Computed values

Compound	Space group	Functional	avg. interlayer spacing [Å]
WMoSe2Te2	C2/m	HSE06+D3	6.802
CuSe2Cl	P2_1/c	r²SCAN+D3(BJ)	5.047